Simulation summary

HfSiO4 (I41/amd), interstitial P; r2SCAN; Q_Bader(P), q = +5: 3.89 e; Q_Bader(P), q = +3: 2.29 e; Q_Bader(P), q = +1: 0.95 e; Q_Bader(P), q = -1: -0.58 e; Q_Bader(P), q = -3: -1.67 e; Q_Bader(P), q = -5: -1.90 e
Al₇BN₈ (#8), P replacing Al (PAl), ordered alloy, Wyckoff position 4b, coordinated by 4 N at an average distance of 1.88 Å; r2SCAN (remark: this charge state isn't settled); Q_Bader(P), q = +2: 3.55 e; Q_Bader(P), q = 0: 2.00 e; Q_Bader(P), q = -2: 0.50 e
anatase (TiO₂), P replacing O (PO); r2SCAN; Q_Bader(P), q = +7: 3.87 e; Q_Bader(P), q = +5: 2.52 e; Q_Bader(P), q = -1: -0.86 e
ScAl7N8 (Cm), interstitial P, an ordered alloy; r2SCAN (remark: the guest may have taken a host atom's site; this charge state isn't settled); Q_Bader(P), q = +5: 3.44 e; Q_Bader(P), q = -3: -2.36 e
monoclinic Ga₂O₃, P interstitial (Pᵢ); r2SCAN; Q_Bader(P), q = +5: 3.89 e; Q_Bader(P), q = +3: 2.51 e; Q_Bader(P), q = +1: 1.32 e; Q_Bader(P), q = -1: 0.21 e
Ge, P interstitial (Pᵢ); r2SCAN; Q_Bader(P), q = +1: -0.60 e; Q_Bader(P), q = 0: -0.60 e; Q_Bader(P), q = -1: -0.76 e